First-principles data

crystal & space group & case & method & remark & result \\
\hline
elementary step CH₃CH₂C* + * → CH₃CHC* + H* on Ru(0001) & - & - & optB88-vdW//rev-vdW-DF2 & the same calculation in rev-vdW-DF2 missed its lab check & activation energy (Ea) relative to the adsorbed reactant state 0.46 eV \\
gaseous tBu & - & name: tert-butyl radical & B2GP-PLYP-D3(BJ)//ωB97X-D3(BJ) & not checked against measurements & ionization energy without geometry relaxation 7.11 eV \\
regular O atom near the a-Al₂O₃/a-InGaZn₄O₇ interface & - & 3.8 Å into the amorphous InGaZn4O7 from interface 2, total charge +1, reaction: among the atoms of O-H, a step that breaks Zn-O, Zn-O and O-H and forms Zn-O and O-H & HISS + transition-state theory with a kT/h prefactor & one path at one site in one model; a more direct path may be much lower; not checked against measurements & common logarithm of the forward rate coefficient in s⁻¹, with zero-point correction, at 125 °C 0.0; common logarithm of the forward rate coefficient in s⁻¹, with zero-point correction, at 400 °C 5.5; common logarithm of the zero-point-corrected back-reaction rate in s⁻¹ at 125 °C 4.7; common logarithm of the zero-point-corrected back-reaction rate in s⁻¹ at 400 °C 8.3 \\
clean ZrN(100) & - & surface Zr atom (bonded to 6 N; 2.3 Å below the surface's top heavy atom; one of 13 alike) & RPBE ΔSCF on r2SCAN+rVV10 geometries & its lab check passed, but had no case like this; its calibration, in a metal, may not carry over & BE(Zr 3d5/2) relative to the Fermi edge with single-line experimental calibration 179.51 eV \\
wurtzite BeO & P6₃mc & N at the O position, charge 0, 1 unpaired e⁻, defect conc. 1E20/cm³ & HSE06 (partly with r2SCAN force constants) + T-matrix and Boltzmann transport & the same calculation in r2SCAN missed its lab check; leaves out scattering by the defect's spin or reorientation & lattice thermal conductivity perpendicular to the c axis at 300 K 226 W/(m·K); c-axis lattice thermal conductivity κL at 300 K 213 W/(m·K) \\
bare Cu(111) & - & ordered monolayer of the carboxylic acid C12H22O2 (R-COOH → RCOO* + ½ H2, R = undec-10-enyl), 5.21 molecules per nm², 2 per cell & rev-vdW-DF2 & not checked against measurements & energy of reaction per attached molecule starting from the unfunctionalised substrate and the gas (negative if downhill) -1.41 eV; area-normalized reaction energy with respect to the uncoated substrate and the vapor (negative values favorable) -7.3 eV/nm²; bare-surface work function Φ0 5.07 eV \\
dissociation of an isolated GaF(OH) molecule into Ga(OH) and F⁻ upon capture of a free electron & - & - & ωB97M-V//ωB97X-D3(BJ) & not checked against measurements & thermochemical reaction threshold ΔE(0 K) -0.22 eV \\
Ge (Fd-3m) with Sn on 3.12% of the Ge sites (1.4×10²¹ cm⁻³) & - & periodic array of neutral dopants, at the undoped r2SCAN lattice, no spin-orbit coupling, conduction band edge taken at L & r²SCAN & not checked against measurements & shift with doping of the lowest-lying state of the split conduction band minimum (CBM) -0.009 eV; spectral weight of the lowest CBM-derived level 74 %; ΔE of the second-lowest split CBM level (doped minus undoped) 0.187 eV; spectral weight of the second-lowest CBM-derived level 23 % \\
zinc-blende GaAs & F-43m & P on Ga's site, net spin 0 μB at charge +2 and 1 μB at charge +1 & HSE06 + one-dimensional multiphonon theory & from an extrapolated curve; other routes probably dominate; such values missed their lab check badly, and real capture can be far faster & electron trapping cross-section at 300 K, direct multiphonon mechanism, trap charge +2 before capture 3.8e-17 cm²; electron trapping cross-section at 150 K, direct multiphonon mechanism, trap charge +2 before capture 1.4e-18 cm²; electron trapping cross-section at 450 K, direct multiphonon mechanism, trap charge +2 before capture 2.8e-16 cm²; electron trapping coefficient at 300 K via direct multiphonon emission, trap charge state +2 prior to capture 1.8e-09 cm³/s; apparent activation energy for thermally activated electron capture, from σn(T) near 300 K, capture at charge +2 0.13 eV \\
one Mn atom on free-standing monolayer h-BN with a single B vacancy whose 3 rim atoms are replaced by O & - & - & r2SCAN+rVV10 & not checked against measurements; assumes that the spin changes freely & permeation barrier across the sheet, referenced to the landing site 2.53 eV \\
the gas-phase dissociation InMe2(NMe2)⁻ → InMe2⁻ + NMe2 & - & - & ωB97M-V//ωB97X-D3(BJ) & not checked against measurements & dissociation energy (T = 0 K) 1.76 eV \\
aqueous-phase scission of the Si-O linkage by H₃PO₄ in the Si(OSiH₃)(CH₃)₂-OSiH₃ cluster representing a low-κ SiCOH dielectric & - & microsolvated by 3 additional H2O, c(etchant) = 1 mol/L, direct path without an adduct & ωB97M-V/C-PCM//B3LYP-D4 & this method missed its lab check & ΔG(separated reactants → reactant complex) at 25 °C 37.3 kJ mol⁻¹; free-energy barrier from the separated reactants for forming one Si–O bond and cleaving another Si–O bond with 4 hydrogen transfers at 25 °C 99.8 kJ mol⁻¹; ΔG(separated reactants → product complex) at 25 °C 19.9 kJ mol⁻¹ \\
the reaction SiC(CH3)(NCH3)2* → Me-amd* + Si* on Ir(111) & - & Me-amd: N,N'-dimethylacetamidinate & harmonic transition-state theory on optB88-vdW//rev-vdW-DF2 & the same calculation in rev-vdW-DF2 missed its lab check on barriers; no saddle was found on the path & log10 of the reverse rate constant in s⁻¹ at 300 °C, per site at unit coverages -12.4 \\
isolated neutral Pd–I diatomic system & - & b = 0 trajectory on the lowest electronic state found, as a function of relative translational energy & scalar-relativistic LDA & not checked against measurements & internuclear separation at closest approach for E = 1 eV 1.893 Å; internuclear separation at closest approach for E = 3 eV 1.822 Å; internuclear separation at closest approach for E = 10 eV 1.670 Å; internuclear separation at closest approach for E = 30 eV 1.471 Å; internuclear separation at closest approach for E = 100 eV 1.217 Å; internuclear separation at closest approach for E = 300 eV 0.977 Å \\
electron-impact ion-pair formation from gas-phase SF₃Br giving SF₂Br⁺ and F⁻ & - & - & ωB97M-V//ωB97X-D3(BJ) & not checked against measurements & thermochemical reaction threshold ΔE(0 K) 8.39 eV \\
Si surface vacancy on MnP-structured NiSi(010) with mixed Ni–Si termination & - & ideal bulk-truncated surface & r²SCAN & this method missed its lab check on pure metals' adatoms; its lowest form is 2 × Si vacancy plus Si on Ni's site plus Ni adatom; a lower form of the defect may exist; this ideal face wouldn't be stable in equilibrium & migration energy Em for motion along [100] 0.95 eV; diffusion activation energy parallel to [100], including the defect formation energy, for the stoichiometric crystal at 300 °C 1.64 eV; E‡ for migration parallel to [100], relative to the unreconstructed defect configuration 0.57 eV; barrier height for migration crosswise to [100] 1.16 eV; activation energy Q for diffusion transverse to [100], formation plus migration, at exact stoichiometry and 300 °C 1.85 eV; ETS − E(unreconstructed defect) for migration across [100] 0.78 eV \\
isolated Al adatom on Au(111) & - & - & transition-state theory on PBEsol with r2SCAN+rVV10's prefactor & the same calculation in r2SCAN+rVV10 missed its lab check on barriers & hopping rate per path in the easiest direction at 25 °C 1.1e+11 s⁻¹ \\
H-covered Ge(110) & - & reaction Si3H8(g) + H* → SiH3* + Si2H6(g) (exchange with a surface group; the two bonds swap partners) at a surface Ge atom, periodic surface cell, 1.36 nm² & transition-state theory on ωB97M-V//r2SCAN+rVV10 & not checked against measurements; a lower path may exist & log10 r (r in s⁻¹ per free site), from the gas phase at 1 Torr and 300 °C -17.6; log10 r (r in s⁻¹ per free site), from the gas phase at 1 Torr and 400 °C -14.8; log10 r (r in s⁻¹ per free site), from the gas phase at 1 Torr and 500 °C -12.7; log10 k (s⁻¹) for barrier crossing from the adsorbed state, 300 °C -9.6; log10 k (s⁻¹) for barrier crossing from the adsorbed state, 400 °C -6.3; log10 k (s⁻¹) for barrier crossing from the adsorbed state, 500 °C -3.9 \\
Mg interstitial in a-Ta₃₆Si₁₄N₅₀ & - & initial guess: largest voids, structure relaxed, mean across sites & r²SCAN & a learned potential made the glass & Bader charge of Mg at the transition state of the easiest hop 1.69 e; Bader volume of Mg at the saddle point of the lowest-barrier hop 5.1 Å^3; m_Mg at the transition state (TS) of the lowest-barrier hop 0.0 Bohr magnetons; distance from Mg to its nearest atom at the easiest hop's saddle 1.98 Å \\
IrTe₂ & P3̄m1 & r2SCAN-optimized geometry & LAK + Boltzmann transport with a constant mean free path & the same calculation in r2SCAN missed its lab check; without dispersion, so weakly bound layers or chains may lie too far apart; the mean Hall coefficient's sign depends on the scattering that is assumed & ordinary RH at 295 K (H ∥ a, low-field limit, negative if electron-like) 1.93 ×10⁻¹⁰ m³/C; ordinary weak-field Hall coefficient at 295 K with the field along the c axis (negative for electron-like carriers) 3.79 ×10⁻¹⁰ m³/C; ordinary Hall effect (OHE) coefficient averaged over orientations at 295 K (weak field, negative for electrons) 2.55 ×10⁻¹⁰ m³/C \\
gaseous Nb(CH3O)5 & - & 10 Pa in a N₂ background of 100 Pa & unimolecular rate theory on ωB97M(2)//PBE0-D3(BJ) & the same calculation in ωB97M-V missed its lab check on main-group rates; faster routes may be missing & log10 of the total first-order rate constant for one-step unimolecular decomposition, in s⁻¹, at 100 °C -15.4; log10 of the total first-order rate constant for one-step unimolecular decomposition, in s⁻¹, at 200 °C -7.8; log10 of the total first-order rate constant for one-step unimolecular decomposition, in s⁻¹, at 300 °C -3.9; log10 of the total first-order rate constant for one-step unimolecular decomposition, in s⁻¹, at 400 °C -1.5; T(k_tot = 0.01 s⁻¹) for one-step unimolecular decomposition 375 °C \\
Cl on O's site in amorphous Ga-Zn oxide (Ga:Zn = 1:2) & - & at an O site originally bonded to Ga at 1.83 Å, Ga at 1.85 Å, Zn at 1.99 Å, Fermi level at the conduction band minimum, against ½Cl2 and ½O2 & HSE06 (relaxed in HSE06) & a learned potential made the glass; not checked against measurements; one site in one model; includes a lasting rearrangement of the glass & E_f (q = +1) 2.29 eV; E_f (q = -1) 3.66 eV \\
interstitial H in amorphous In-Zn oxide (In:Zn = 1:3) & - & charge -1, with H bonded to Zn at 1.62 Å, Zn at 1.76 Å, In at 2.20 Å, and 2.49 Å from the nearest O & r²SCAN & a learned potential made the glass; this method's wavenumbers just missed their lab check & highest H vibrational frequency in the harmonic approximation 1716 cm⁻¹; q_Bader(H) -0.47 e \\
Sr2Pd3P3 & Immm & r2SCAN structure, axes a < b < c & LAK & - & product of bulk resistivity and electron mean free path for current along a, with constant mean free path 20.9 ×10⁻¹⁶ Ω m²; ρλ along the b axis at constant λ 22.7 ×10⁻¹⁶ Ω m²; ρ₀λ product along c (constant mean free path approximation) 60.7 ×10⁻¹⁶ Ω m²; resistivity scaling figure of merit ρλ (constant-λ approximation, from orientation-averaged σ) 27.7 ×10⁻¹⁶ Ω m² \\